Calculated properties

We ran RPBE//rev-vdW-DF2 on the reaction Mo(N(CH3)2)(NH3)* → Mo(NH3)* + N(CH3)2* on Mo/N-terminated β-Mo2N(001) (remark: this method puts whole depositions too far uphill) and found that its ΔrE for separately adsorbed species is 0.50 eV.
We ran r2SCAN+rVV10//rev-vdW-DF2 on the reaction Mo(N(CH3)2)2* → Mo(CH3NCH2)(N(CH3)2)* + H* on Mo(111) (remark: this method puts whole depositions too far uphill) and found that its ΔrE for separately adsorbed species is -0.28 eV.
We ran r2SCAN+rVV10 on the reaction As-As + H2O → As-OH + H-As of one molecule with one As-As bond in As2Se3 (amorphous) (at one 2.55 Å bond picked as typical, with the attacked As bonded to 2 Se and 1 As, and the leaving As to 2 Se and 1 As at angles of 101° and 103° to the bond) (remark: this method missed its lab check on reaction energies; a learned potential made the glass; the attacked bond doesn't fully break) and found that its E(product) − E(empty glass) − E(free molecule) is 1.10 eV.
When the etch step CCl4(g) → CCl3 (on 3 Cu) + Cl (on 3 Cu), where the CCl3 is held only through its Cl, with no bond from its C to the surface (CCl4 breaking its C-Cl bond) on Cu(111) at zero adsorbate coverage (0.88 nm² surface cell) is calculated with rev-vdW-DF2//r2SCAN+rVV10 (remark: not checked against measurements; a far lower form of the product probably exists), the reaction energy referenced to the separated reactants is -1.18 eV.
We ran HSE06-D3(BJ)//r2SCAN+rVV10 on the etch step (*N)2(*NH)Si(NH2) + HF(g) → (*N)2SiF(NH2)···*NH2 (HF adding across the Si-N back bond (to *NH)) on amorphous Si3N4 with NH2 and NH surface densities of 4.3 and 4.3 nm⁻² (at the Si that starts bonded to N at 1.71, N at 1.71, N at 1.81 and N at 1.85 Å, 1.16 nm² cell) (remark: not checked against measurements; its edge-sharing tetrahedra may be unusually reactive; one patch of a glass that a learned potential made; one site of one small amorphous model; other bonds change too; the surface is metastable, as it has a lower form) and found that its ΔE_rxn from isolated reactants to product is -2.67 eV.
We ran r2SCAN+rVV10 on the reaction HfCl4 → HfCl3* + Cl* on bare Rh(111) (0.99 nm² cell) (remark: not checked against measurements; r2SCAN+rVV10's magnetism here may be an artefact) and found that its reaction energy with the products still adsorbed, referenced to the separated reactants is -2.58 eV.
When the dissociation of adsorbed WO(C2H5)Cl3 into adsorbed WO(C2H4)Cl3 and H on W(110) is calculated with rev-vdW-DF2 (remark: this method puts whole depositions too far uphill; a bond is so stretched that an adsorbate may be little more than its pieces), the ΔrE for separately adsorbed species is -0.69 eV.
When the reaction Cl* + H* → HCl(g) (recombinative desorption; both atoms leave one Si atom) with both atoms from the first of two neighbouring top atoms that aren't dimerised (SiH-Cl and SiH-H) on Si(001)-2×1:H (otherwise fully H-covered) at −1.5% in-plane strain (2.29 nm² surface cell) is calculated with r2SCAN+rVV10 (remark: not checked against measurements), the ΔE_rxn (separated products) is 2.42 eV, the ΔEr to the adsorbed product state, prior to desorption is 2.13 eV and the energy of desorption of the gaseous product is 0.29 eV.
When the reaction Si-O + HF → Si-F + H-O of one molecule with one Si-O bond in Hf2Si2O5N2 (amorphous) (one bond chosen as representative, 1.63 Å long, coordination 1 O + 3 N at the attacked Si and 2 Si at the leaving O, angle at that O 132°) is calculated with PBE0-D3(BJ) on r2SCAN+rVV10 geometries (remark: the same calculation in r2SCAN+rVV10 missed its lab check on reaction energies; a learned potential made the glass; the search is unsure in glasses with a metal; the molecule splits at another bond first; the attacked bond doesn't fully break), the E(product) − E(empty glass) − E(free molecule) is 0.26 eV.
When formation of cyclo[C(CH2CH3)CH2CH2CHCHCH]* and H* from cyclo[C(CH2CH3)CH2CH2CH2CHCH]* on the Ru(10-11) facet is calculated with rev-vdW-DF2 (remark: not checked against measurements), the ΔrE for separately adsorbed species is -0.56 eV.
We ran RPBE//rev-vdW-DF2 on the dissociation of adsorbed CHC into adsorbed C2 and H on Ir(211) (remark: not checked against measurements) and found that its ΔrE for separately adsorbed species is 0.26 eV.
When the etch step *Zn + *OH + HBr(g) → *Zn-Br + H2O(g) (HBr turning OH into H2O, with its Br going to Zn; once the site has reacted with 1 HBr) on bare amorphous InGaZnO4 (1.16 nm² cell) is calculated with r2SCAN+rVV10 (remark: not checked against measurements; one patch of a glass that a learned potential made), the ΔE (separated reactants → separated products) is 0.46 eV.
We ran rev-vdW-DF2 on the reaction AlH2* → AlH* + H* on Al/Rh-terminated RhAl(110) (remark: this method puts whole depositions too far uphill) and found that its ΔrE for separately adsorbed species is -0.07 eV.
We ran r2SCAN+rVV10//rev-vdW-DF2 on the reaction TiF3* → TiF2* + F* on Si-terminated C54-TiSi2(111) (remark: this method puts whole depositions too far uphill) and found that its ΔrE for separately adsorbed species is 0.32 eV.
When the reaction O-H* + HfCl4 → O-HfCl3* + HCl at a full inhibitor layer of butylamine (bound by BuNH2 + OH* → C4H10N* + H2O; 4.2 per nm²), less one molecule per cell, on amorphous HfO2 with 6.7 OH per nm² (1.19 nm² cell) is calculated with optB88-vdW//r2SCAN+rVV10 (remark: not checked against measurements; one patch of a glass that a learned potential made), the reaction energy with the products still adsorbed, referenced to the separated reactants is -0.99 eV.
When the reaction butanal → C4H8O(CH3)* (in which the surface's Si-C bond parts, with what it took from the surface in brackets) on methylated amorphous SiO2 with 2.8 Si-CH3/nm² and 1.4 OH/nm² (model of SiOCH) (1.45 nm² supercell) is calculated with r2SCAN+rVV10 (remark: not checked against measurements; one patch of a glass that a learned potential made; the slab may have a lower form), the reaction energy with the products still adsorbed, referenced to the separated reactants is -1.70 eV.
When the IrSi(011) surface reaction SiIOC(CH3)(CHC(CH3)(O)) → SiOC(CH3)(CHC(CH3)(O)) + I (all species adsorbed, Si termination, axes b < a < c) is calculated with RPBE//rev-vdW-DF2 (remark: not checked against measurements), the ΔrE for separately adsorbed species is 0.24 eV.
We ran HSE06-D3(BJ)//r2SCAN+rVV10 on the reaction OH* + nPrCOOH → C4H7O2* + H2O (nPrCOOH = butanoic acid) on amorphous Al2O3 with 7.2 OH/nm² (1.11 nm² supercell) (remark: not checked against measurements; one patch of a glass that a learned potential made; other bonds change too; the slab has a lower form) and found that its reaction energy between isolated reactants and isolated products is -0.86 eV and its energy required to desorb the gaseous product is 0.21 eV.
We ran r2SCAN+rVV10//rev-vdW-DF2 on SiCl3CH3(ads) → CH3(ads) + SiCl3(ads) on Si-terminated t-MoSi2(112) (remark: not checked against measurements) and found that its ΔrE for separately adsorbed species is -1.18 eV.
When the Ta(CH3O)3(NH3)*-to-Ta(CH3OH)(CH3O)2(NH2)* step on an ε-TaN(10-11) slab terminated by N atoms is calculated with rev-vdW-DF2 (remark: this method puts whole depositions too far uphill), the ΔrE for separately adsorbed species is 0.49 eV.
We ran r2SCAN+rVV10//rev-vdW-DF2 on the dissociation of adsorbed CH3NHCH2C into adsorbed CH3NHCHC and H on Ni(111) (remark: not checked against measurements) and found that its ΔrE for separately adsorbed species is -0.30 eV.
When the reaction SiH2Cl* → SiH2* + Cl* (decomposition of an adsorbed fragment; the group's Cl moves to a surface Si atom that is three or more bonds from its site, and its Si atom bonds to a surface Si atom that is two bonds from its site) at the two atoms of one dimer (Ge-SiH2Cl and Ge-Cl) on Si(001)-(2×1) with no spectator adsorbates around the reaction site (2.36 nm² surface cell) is calculated with r2SCAN+rVV10 (remark: not checked against measurements), the energy of reaction to the product, lowest-energy site found is -0.86 eV.
When the reaction HfCp(OMe)3 → C8H13HfO3* + H* (by C-H scission, with the H going to the surface's N; HfCp(OMe)3 = (cyclopentadienyl)trimethoxohafnium) on bare TiN(100) (1.16 nm² cell) is calculated with RPBE//r2SCAN+rVV10 (remark: not checked against measurements), the reaction energy with the products still adsorbed, referenced to the separated reactants is 1.13 eV.
When the reaction cyclo[C(CHCH3)CCHCHCH]* → cyclo[C(CHCH3)CCCHCH]* + H* on Si-terminated NiSi2(111) is calculated with optB88-vdW//rev-vdW-DF2 (remark: not checked against measurements), the ΔrE for separately adsorbed species is 0.39 eV.